First-principles data

compound  case  theory  remark  result
W (110), bare  reaction HfI4 → HfI3* + I* at a full inhibitor layer of 3-hexyne (bound by hexyne → C6H9* + ½ H2; 3.4 per nm²), less one molecule per cell,, 1.48 nm² cell  rev-vdW-DF2//r2SCAN+rVV10  not checked against measurements; an unconfirmed saddle  transition-state energy relative to the separated reactants -1.98 eV; inhibitor-induced shift in transition-state energy (inhibited minus uninhibited surface, each at its best site) 2.72 eV
non-crystalline SiO$_{2}$ with 4.1 surface OH groups per square nanometer  reaction O-H* + AlMe2(OiPr) → O-AlMe(OiPr)* + CH4 (AlMe2(OiPr) = isopropoxodimethylaluminium) at a full inhibitor layer of bis(dimethylamino)dimethylsilane (bound by SiMe2(NMe2)2 + H* → SiC4H12N* + C2H7N; 2.1 per nm²), 1.45 nm² cell  ωB97M-V//r2SCAN+rVV10  not checked against measurements; one patch of a glass that a learned potential made; the slab has a lower form  transition-state energy relative to the separated reactants -0.18 eV; E$_{TS}$ − E$_{IS}$, with the adsorbed state as initial state (IS) 1.28 eV; inhibitor-induced shift in transition-state energy (inhibited minus uninhibited surface, each at its best site) 0.76 eV; ΔE$_{r}$ for forming the adsorbed products from the non-interacting reactants -1.90 eV; reaction energy from the separated reactants to the separated products -1.90 eV
amorphous Si3N4 with 4.3 NH2 and 4.3 NH per nm²  reaction Ru(PhEt)(Et-chd) → Ru(PhEt)* + Et-chd (Ru(PhEt)(Et-chd) = (1-ethyl-1,4-cyclohexadiene)(ethylbenzene)ruthenium), 1.16 nm² cell  optB88-vdW//r2SCAN+rVV10  r2SCAN+rVV10 missed its lab check on barriers; a lower path may exist; an approximate top, which may be no true saddle; its edge-sharing tetrahedra may be unusually reactive; one patch of a glass that a learned potential made; the slab has a lower form  transition-state energy relative to the separated reactants 0.95 eV
non-crystalline Al$_{2}$O$_{3}$ with 7.2 surface OH groups per square nanometer  reaction [C4H9O3P]H* + MoF6 → [C4H9O3P]MoF5* + HF at a full inhibitor layer of butylphosphonic acid (bound by BuPO3H2 + OH* → PC4H10O3* + H2O; 5.4 per nm²), less one molecule per cell,, 1.11 nm² cell  HSE06-D3(BJ)//r2SCAN+rVV10  not checked against measurements; from a constrained structure, not a true saddle; one patch of a glass that a learned potential made; the reference layer relaxed to a lower form; the slab has a lower form  transition-state energy relative to the separated reactants -0.06 eV; E$_{TS}$ − E$_{IS}$, with the adsorbed state as initial state (IS) 0.84 eV
Ru (0001), bare  reaction HfCp(NMe2)3 → Hf(C5H5)(NMe2)2* + NMe2* (HfCp(NMe2)3 = (cyclopentadienyl)tris(dimethylamido)hafnium) at a full inhibitor layer of 1,3-dimethylimidazol-2-ylidene (bound by IMe → C5H7N2* + ½ H2; 3.8 per nm²), less one molecule per cell,, 1.57 nm² cell  rev-vdW-DF2//r2SCAN+rVV10  not checked against measurements  transition-state energy relative to the separated reactants 2.04 eV; E$_{TS}$ − E$_{IS}$, with the adsorbed state as initial state (IS) 2.99 eV; inhibitor-induced shift in transition-state energy (inhibited minus uninhibited surface, each at its best site) 3.82 eV
Cu (111), bare  reaction [C2H5S]* + HfCl4 → Cl* + [C2H5S]HfCl3 at a full inhibitor layer of ethanethiol (bound by EtSH → C2H5S* + ½ H2; 6.1 per nm²), 1.48 nm² cell  r2SCAN+rVV10  not checked against measurements; a lower path may exist; the top may be a constrained point on the way into the layer  transition-state energy relative to the separated reactants 0.75 eV
amorphous HfO2 with 6.7 OH per nm²  reaction O-H* + Hf(NEtMe)4 → O-Hf(NEtMe)3* + HNEtMe (Hf(NEtMe)4 = tetrakis(ethylmethylamido)hafnium) at a full inhibitor layer of butylphosphonic acid (bound by BuPO3H2 + OH* → PC4H10O3* + H2O; 3.3 per nm²), 1.19 nm² cell  ωB97M-V//r2SCAN+rVV10  not checked against measurements; a structure isn't fully relaxed; from a constrained structure, not a true saddle; one patch of a glass that a learned potential made; other bonds change too  transition-state energy relative to the separated reactants 3.30 eV; E$_{TS}$ − E$_{IS}$, with the adsorbed state as initial state (IS) 4.21 eV; inhibitor-induced shift in transition-state energy (inhibited minus uninhibited surface, each at its best site) 5.55 eV
non-crystalline InGaZnO$_{4}$ with 6.9 surface OH groups per square nanometer  reaction MoO2Cl2 → MoO2Cl* + Cl* at a full inhibitor layer of aniline (bound by aniline + OH* → C6H6N* + H2O; 4.3 per nm²), 1.16 nm² cell  r2SCAN+rVV10  not checked against measurements; an unconfirmed saddle; one patch of a glass that a learned potential made; the slab has a lower form  transition-state energy relative to the separated reactants 0.04 eV; E$_{TS}$ − E$_{IS}$, with the adsorbed state as initial state (IS) 0.67 eV
Mo (110), bare  reaction [C4H10O3P]* + Mo(cht)(CO)3 → [C4H10O3P]Mo(cht)(CO)2* + CO (Mo(cht)(CO)3 = tricarbonyl(cycloheptatriene)molybdenum) at a full inhibitor layer of butylphosphonic acid (bound by BuPO3H2 → PC4H10O3* + ½ H2; 5.9 per nm²), 1.54 nm² cell  optB88-vdW//r2SCAN+rVV10  not checked against measurements; from a constrained structure, not a true saddle  transition-state energy relative to the separated reactants 6.41 eV; E$_{TS}$ − E$_{IS}$, with the adsorbed state as initial state (IS) 7.04 eV
non-crystalline TiO$_{2}$ with 4.1 surface OH groups per square nanometer  reaction O-H* + MoO2Cl2 → O-MoO2Cl* + HCl at a full inhibitor layer of ethanol (bound by EtOH + OH* → C2H5O* + H2O; 4.1 per nm²), less one molecule per cell,, 1.46 nm² cell  r2SCAN+rVV10  not checked against measurements; from a constrained structure, not a true saddle; one patch of a glass that a learned potential made; the products lie above the transition state  transition-state energy relative to the separated reactants -0.30 eV; inhibitor-induced shift in transition-state energy (inhibited minus uninhibited surface, each at its best site) 0.56 eV
a-WO$_{3}$ with 4.1 OH/nm² (W native oxide model)  reaction O-H* + MoO2Cl2 → O-MoO2Cl* + HCl at a full inhibitor layer of butanethiol (bound by BuSH + OH* → C4H9S* + H2O; 4.1 per nm²), less one molecule per cell,, 1.46 nm² cell  r2SCAN+rVV10  not checked against measurements; one patch of a glass that a learned potential made  transition-state energy relative to the separated reactants 0.29 eV; E$_{TS}$ − E$_{IS}$, with the adsorbed state as initial state (IS) 1.18 eV; inhibitor-induced shift in transition-state energy (inhibited minus uninhibited surface, each at its best site) 0.58 eV; ΔE$_{r}$ for forming the adsorbed products from the non-interacting reactants -0.99 eV; reaction energy from the separated reactants to the separated products -0.57 eV
amorphous In$_{2}$O$_{3}$ network  reaction In-O + H2O → In-OH + H-O of one molecule with one In-O bond, at one 2.07 Å bond picked for a low transition state and for a low product, with the attacked In bonded to 5 O, and the leaving O to 3 In at angles of 90° and 143° to the bond  PBE0-D3(BJ) on r2SCAN+rVV10 geometries  barely checked against measurements; a learned potential made the glass; other bonds change too; probably about 0.2 eV too low, to judge by coupled cluster on molecules; the search is unsure in glasses with a metal; the attacked bond doesn't fully break; a higher saddle may lie on the way  saddle-point energy (isolated molecule + pristine glass taken as zero) 0.27 eV